PBEsol on HSE06 geometries predicts that a complex of the oxygen interstitial and a substitutional titanium impurity at the silicon site in 4H-SiC (4H polytype, charge +1, spin 1/2, on the quasi-cubic site of Si, about Cs symmetry, nucleus: C with 3 Si at 1.86 to 1.89 Å and 1 Ti at 2.01 Å, 3.03 Å from the atom with the most spin) has a ¹³C Fermi contact term a of 2.78 MHz, a b(¹³C) (where A∥ = a + 2b) of 5.09 MHz and a spin density integrated over the atom's Voronoi cell of 0.045 electrons.

DD-PBE0 on HSE06 geometries predicts that tungsten on a lattice site in cubic diamond (C) (charge +1, spin 1/2, about D2d symmetry, nucleus: C with 4 C at 1.50 to 1.56 Å, 2.61 Å from the atom with the most spin, mean of 8 alike) has a ¹³C Fermi contact term a of 32.7 MHz, a b(¹³C) (where A∥ = a + 2b) of 2.44 MHz and a spin density integrated over the atom's Voronoi cell of 0.019 electrons.